[RPBE at r²SCAN's lattice] 4H-SiC, scandium–fluorine defect pair (Sc_Si–F_i), 4H polytype, charge -2, Cs symmetry, local vibrational mode: the 2nd highest of 4, mostly of atoms other than the defect's F: harm. freq. = 1039 1/cm
[r²SCAN] CdTe, fluorine-on-tellurium substitution (FTe), charge -1, C2v symmetry, local vibrational mode: the 2nd highest of 2 (remark: may lie within the host's longitudinal optical band): harm. freq. = 165 1/cm, harmonic vibrational frequency (64-site supercell, single k-point) = 166 1/cm
[RPBE at r²SCAN's lattice] anatase (TiO2), magnesium–hydrogen defect pair (Mg_Ti–H_i), charge -1, C1 but nearly Cs symmetry, local vibrational mode: the 2nd highest of 2, a bend or wag of H across its bond to O: harm. freq. = 934 1/cm
[RPBE at r²SCAN's lattice] ZnTe, phosphorus–hydrogen defect pair (P_Te–H_i), charge 0, C3v symmetry, local vibrational mode: the highest of 7 found about its light atoms, mainly a stretch of P-H (remark: the defect has a further local mode, which wasn't calculated): harmonic vibrational frequency (64-site supercell, single k-point) = 2223 1/cm
[RPBE at r²SCAN's lattice] CuAu-I ordered InGaAs2 (P-4m2), Si on Ga's site, In and Ga in alternate (001) planes (the real alloy is mostly random), charge +1, D2d symmetry, local vibrational mode: the 2nd highest of 2: harmonic vibrational frequency (64-site supercell, single k-point) = 356 1/cm
[HSE06 at r²SCAN's lattice] sinoite (Si2N2O), phosphorus–phosphorus defect pair (PSi–PSi), charge -2, C1 symmetry, local vibrational mode: the highest of 2, mainly a stretch of N-P (remark: its lab check passed, but had no case like this): harm. freq. = 1341 1/cm
[GGA-PBEsol] (0001)-oriented α-Al2O3 with a hydroxylated surface (15.3 bridging OH sites/nm²), band of the Al-O stretch of OH bonded to two Al and Hf (one mode per cell) at the reacting site after the step O-H* + HfI4 → O-HfI3* + HI, supercell cross-section 1.4 nm² (remark: such values missed their lab check in r2SCAN+rVV10; the product may have lower forms; less sure, as it couples to atoms that were held): harm. freq. = 613 1/cm
[r²SCAN+rVV10] amorphous SiO2 with 4.1 OH per nm², gain peak (mostly the O-H stretch of hydrogen-bonded OH bonded to Si) in the infrared difference spectrum (after less before, reacting groups only, field normal to the surface, 20 cm-1 line width) of the step O-H* + O-MoOCl3* → (O)2MoOCl2* + HCl (earlier: MoOCl4 binds at O-H and loses Cl as HCl), 1.5 nm² cell (remark: such values missed their lab check in r2SCAN+rVV10; one small patch, and a learned potential made the glass; the product may have lower forms): harm. freq. = 3543 1/cm